Computed values

When N6 Na1 Sc2 Ti2 V1 [P-3m1, #164] is calculated with DFT-PBEsol, the net magnetization is 0.00 μB per atom.

We ran DFT-r2SCAN on Fe7 Sc4 Si6 [Im-3m, #229] and found that its net magnetization is 0.43 μB per atom.

We ran DFT-r2SCAN on Ti6GaGe [Fm-3m] (remark: the magnetic order is undecided) and found that its net magnetization is 0.00 μB per atom.

When Fe1 Nb2 [P-3m1, #164] is calculated with DFT-r2SCAN, the net magnetization is 0.00 μB per atom.